First-principles data

Calculations on a neutral Al atom on Si's site in clean Si(001)-2x1 surface whose first and second atomic layers are Ge (2.36 nm² cell) with rev-vdW-DF2//r²SCAN+rVV10 (remark: r2SCAN+rVV10 missed its lab check) yield a ΔE(9→3) between dimer rows, negative when favorable of -0.66 eV, an energy of the atom in the fourth layer between the dimer rows relative to the ninth layer of -0.39 eV, a layer-9-to-layer-4 segregation energy, beneath-dimer-row position, negative values favour segregation of -0.24 eV and a segregation energy to the 6th atomic layer from the 9th (negative = energetically favored) of -0.13 eV.

Calculations on a neutral S atom on Si's site in H-covered Si(001)-2×1 (2.36 nm² cell) with r²SCAN+rVV10 (remark: this method missed its lab check) yield a ΔE(9→3) between dimer rows, negative when favorable of 0.16 eV, an energy of the atom in the fourth layer between the dimer rows relative to the ninth layer of 0.09 eV, a layer-9-to-layer-4 segregation energy, beneath-dimer-row position, negative values favour segregation of 0.03 eV, a segregation energy to the 6th atomic layer from the 9th (negative = energetically favored) of -0.01 eV and a segregation energy from the ninth atomic layer to the top atomic layer, with that site's H gone to the gas as ½ H2 (negative if favourable) of -1.24 eV.

Calculations on a neutral In atom on Si's site in clean Si(001)-2x1 surface whose first and second atomic layers are Ge (2.36 nm² cell) with r²SCAN+rVV10 (remark: this method missed its lab check) yield a ΔE(9→3) between dimer rows, negative when favorable of -0.71 eV, an energy of the atom in the fourth layer between the dimer rows relative to the ninth layer of -0.43 eV and a segregation energy to the 6th atomic layer from the 9th (negative = energetically favored) of -0.11 eV.